First-principles data

1. amorphous In-Ga-Zn oxide (In:Ga:Zn = 4:2:3), Zn atom (bonded to 4 O; 3.68 Å from the defect) at an O vacancy holding one H (charge +1; as H on metal; the missing O was bonded to 1 In, 1 Ga and 1 Zn; nearest metals Ga at 1.9 Å, Zn at 2.3 Å, In at 2.6 Å, Zn at 3.0 Å and In at 3.5 Å): DFT (r2SCAN) (remark: such values missed their lab check; a learned potential made the glass) QCC C_Q for Zn-67 28.2 MHz, EFG tensor asymmetry 0.38
2. amorphous InGaZnO4 (cooled at 270 K/ps), Zn atom (neighbours O at 1.99, 2.00 and 2.17 Å; H at 1.73 Å; nearest metal Zn at 2.72 Å; 1.73 Å from the defect) at an O vacancy holding one H (charge -1; as H on metal; the missing O was bonded to 2 In and 2 Zn; nearest metals Zn at 1.8 Å, In at 2.1 Å, Zn at 2.1 Å, In at 2.4 Å and Ga at 3.3 Å): DFT (r2SCAN) (remark: such values missed their lab check; a learned potential made the glass; it may ionize in a larger cell; metals trap two of the electrons, and in HSE06 such forms are almost never as stable as charge +1) QCC C_Q for Zn-67 17.5 MHz, EFG tensor asymmetry 0.67
3. amorphous 5:1:6 indium-gallium-zinc oxide, Zn atom (bonded to 4 O at 1.93 to 2.14 Å), defect-free, quenched sample 3: r2SCAN with semicore states (remark: such values missed their lab check; a learned potential made the glass) QCC C_Q for Zn-67 -17.8 MHz
4. amorphous indium-zinc oxide (1:3 In:Zn), Zn atom (bonded to 4 O at 1.92 to 2.07 Å), defect-free, quenched sample 2: LAK on r2SCAN geometries (remark: such values missed their lab check; a learned potential made the glass) QCC C_Q for Zn-67 -18.8 MHz
5. amorphous gallium-zinc oxide (1:5 Ga:Zn), Zn atom (bonded to 4 O at 1.89 to 2.06 Å), defect-free, quenched sample 1: DFT (r2SCAN) (remark: such values missed their lab check; a learned potential made the glass) QCC C_Q for Zn-67 -27.1 MHz, EFG tensor asymmetry 0.50
6. amorphous In-Ga-Zn oxide (In:Ga:Zn = 1:3:6), Zn atom (bonded to 4 O; 3.71 Å from the defect) at an O vacancy holding one H (charge -1; as H on metal; the missing O was bonded to 1 In, 1 Ga and 2 Zn; nearest metals Ga at 1.9 Å, Zn at 2.0 Å, Zn at 2.3 Å, In at 2.9 Å and Zn at 3.5 Å): DFT (r2SCAN) (remark: such values missed their lab check; a learned potential made the glass; it may ionize in a larger cell; metals trap two of the electrons, and in HSE06 such forms are almost never as stable as charge +1) QCC C_Q for Zn-67 -14.7 MHz, EFG tensor asymmetry 0.70
7. amorphous 2:2:1 indium-gallium-zinc oxide, Zn atom (bonded to 4 O at 1.95 to 2.05 Å), defect-free, quenched sample 8: LAK on r2SCAN geometries (remark: such values missed their lab check; a learned potential made the glass) QCC C_Q for Zn-67 -12.1 MHz
8. amorphous gallium-zinc oxide (1:2 Ga:Zn), Zn atom (neighbours O at 1.92, 1.99 and 2.02 Å; H at 1.64 Å; nearest metal Zn at 2.90 Å; 1.64 Å from the defect) at interstitial H (charge -1; as H on metal; nearest metals Zn at 1.6 Å, Zn at 1.7 Å, Zn at 2.9 Å, Ga at 3.0 Å and Zn at 3.2 Å): DFT (r2SCAN) (remark: such values missed their lab check; a learned potential made the glass; usually not the lowest form at this charge) QCC C_Q for Zn-67 -17.1 MHz, EFG tensor asymmetry 0.84
9. amorphous 1:2:1 indium-gallium-zinc oxide, Zn atom (bonded to 4 O; 3.75 Å from the defect) at interstitial H (charge +1; as a hydroxyl; nearest metals Zn at 2.3 Å, Ga at 2.5 Å, In at 2.7 Å, Zn at 2.8 Å and Ga at 3.0 Å): LAK on r2SCAN geometries (remark: such values missed their lab check; a learned potential made the glass; includes a lasting rearrangement of the glass) QCC C_Q for Zn-67 18.7 MHz
10. amorphous 4:1:1 indium-gallium-zinc oxide, Zn atom (bonded to 5 O at 1.89 to 2.18 Å), defect-free, quenched sample 3: DFT (r2SCAN) (remark: such values missed their lab check; a learned potential made the glass) QCC C_Q for Zn-67 -16.0 MHz, EFG tensor asymmetry 0.72
11. amorphous 1:1:2 indium-gallium-zinc oxide, Zn atom (bonded to 4 O; 3.19 Å from the defect) at interstitial H (charge -1; as H on metal; nearest metals Zn at 1.7 Å, In at 1.9 Å, Zn at 2.3 Å, Zn at 2.9 Å and Ga at 3.1 Å): HSE06 on r2SCAN geometries (remark: such values missed their lab check; a learned potential made the glass; usually not the lowest form at this charge; includes a lasting rearrangement of the glass) QCC C_Q for Zn-67 26.1 MHz
12. amorphous 1:1:4 indium-gallium-zinc oxide, Zn atom (bonded to 4 O at 1.94 to 2.06 Å), defect-free, quenched sample 2: LAK on r2SCAN geometries (remark: such values missed their lab check; a learned potential made the glass) QCC C_Q for Zn-67 12.9 MHz
13. amorphous 2:1:3 indium-gallium-zinc oxide, Zn atom (bonded to 4 O at 1.94 to 1.99 Å), defect-free, quenched sample 2: LAK on r2SCAN geometries (remark: such values missed their lab check; a learned potential made the glass) QCC C_Q for Zn-67 13.5 MHz
14. amorphous 5:1:3 indium-gallium-zinc oxide, Zn atom (bonded to 4 O; 3.75 Å from the defect) at an O vacancy (charge 0; the missing O was bonded to 2 In and 1 Zn; nearest metals In at 1.4 Å, In at 2.1 Å, Zn at 2.2 Å, In at 3.2 Å and Zn at 3.3 Å): LAK on r2SCAN geometries (remark: such values missed their lab check; a learned potential made the glass; the sign means little, as η is near 1) QCC C_Q for Zn-67 -14.5 MHz
15. amorphous indium-zinc oxide (1:1 In:Zn), Zn atom (bonded to 5 O at 2.06 to 2.22 Å), defect-free, quenched sample 2: HSE06 on r2SCAN geometries (remark: such values missed their lab check; a learned potential made the glass) QCC C_Q for Zn-67 23.9 MHz
16. amorphous 2:1:2 indium-gallium-zinc oxide, Zn atom (bonded to 5 O at 1.99 to 2.18 Å), defect-free, quenched sample 1: LAK on r2SCAN geometries (remark: such values missed their lab check; a learned potential made the glass) QCC C_Q for Zn-67 -10.2 MHz
17. amorphous indium-zinc oxide (5:1 In:Zn), Zn atom (bonded to 4 O at 1.95 to 2.13 Å), defect-free, quenched sample 1: LAK on r2SCAN geometries (remark: such values missed their lab check; a learned potential made the glass) QCC C_Q for Zn-67 20.4 MHz
18. amorphous 3:1:1 indium-gallium-zinc oxide, Zn atom (bonded to 5 O; to 4 O without the defect; 3.72 Å from the defect) at an O vacancy holding one H (charge +1; as H on metal; the missing O was bonded to 2 In and 1 Zn; nearest metals In at 1.8 Å, Zn at 1.9 Å, In at 2.1 Å, In at 3.3 Å and Zn at 3.4 Å): DFT (r2SCAN) (remark: such values missed their lab check; a learned potential made the glass; includes a lasting rearrangement of the glass) QCC C_Q for Zn-67 -17.0 MHz, EFG tensor asymmetry 0.86
19. amorphous indium-zinc oxide (1:2 In:Zn), Zn atom (bonded to 5 O at 2.00 to 2.12 Å), defect-free, quenched sample 2: LAK on r2SCAN geometries (remark: such values missed their lab check; a learned potential made the glass) QCC C_Q for Zn-67 -7.5 MHz